## MgAs2O6 [P-31m]
DFT-r2SCAN results
modulus of rigidity: 90.9 GPa
tensile modulus: 227 GPa
Poisson's ratio: 0.25
density ρ: 5.00 g cm⁻³
bulk modulus B: 140 GPa
universal anisotropy factor AU: 0.81

## intermetallic Fe2NiAu [P4mm]
r2SCAN + spin-orbit coupling results
Ni orbital moment for magnetization along the c axis: 0.065 Bohr magnetons
Au orbital moment for magnetization along the c axis: 0.025 Bohr magnetons
Ni orbital moment for magnetization along the a axis: 0.051 Bohr magnetons
Au orbital moment for magnetization along the a axis: 0.032 Bohr magnetons

## CaZrAu2Ga2 [P-6m2]
DFT-r2SCAN results
Vzz(Ca): -1.93 ×10²¹ V/m²
EFG asymmetry parameter η at the Ca site: 0.00
unsigned quadrupole coupling constant (QCC) of Ca: 1.90 MHz
highest zero-field quadrupole resonance frequency of the Ca nuclei: 0.408 MHz
Vzz(Zr): 2.10 ×10²¹ V/m²
EFG asymmetry parameter η at the Zr site: 0.00

## intermetallic HfZrRhCu [F-43m]
DFT-r2SCAN results
theoretical electronic band gap Eg with SOC included: 0.00 eV